Computed values

r²SCAN run on PaK2CsF8 (I-4m2) finished: nearest neighbours (Pa–F) = 2.22 Å, nearest neighbours (K–F) = 2.75 Å, nearest neighbours (Cs–F) = 2.89 Å